Formula & Case & Functional & Remark & Result \\
\hline
bare RuAl(110) & N atom (bonded to 3 H, and to Ru of the surface) of intact adsorbed NH3, coverage 1.00 per nm² & PBEsol ΔSCF on r2SCAN+rVV10 geometries & its lab check passed, but had no case like this & BE(N 1s) relative to the Fermi edge with single-line experimental calibration 400.20 eV \\
amorphous SiO₂ with a surface OH density of 4.1 nm⁻² & N atom (in a molecule with no bond to the surface; bonded to 2 C; accepting an H bond from O) of intact adsorbed pyridine, adsorbate coverage of 0.69 per nm² & PBEsol ΔSCF on r2SCAN+rVV10 geometries & its lab check passed, but had no case like this; one small patch, and a learned potential made the glass; the surface is metastable, as it has a lower form & EB(N 1s) (adsorbate-free surface E_vac = 0, calibrated to one experimental line) 405.04 eV \\
bare Ge(100) slab with p(2×2) dimer buckling & N atom (in C9H24HfN3; bonded to 2 C and Hf, and to Ge of the surface; one of 2 alike) of the adsorbed product of the step Hf(NEtMe)4 → Hf(NEtMe)3* + NEtMe*, adsorbate coverage of 0.78 per nm² & r2SCAN ΔSCF on r2SCAN+rVV10 geometries & its lab check passed, but had no case like this; the product may have lower forms & EB(N 1s) (adsorbate-free surface E_vac = 0, calibrated to one experimental line) 403.64 eV \\
bare Si(100) slab with p(2×2) dimer buckling & N atom (bonded to 3 C, and to Si of the surface) of intact adsorbed NMe3, adsorbate coverage of 0.85 per nm² & r2SCAN ΔSCF on r2SCAN+rVV10 geometries & - & EB(N 1s) (adsorbate-free surface E_vac = 0, calibrated to one experimental line) 406.35 eV \\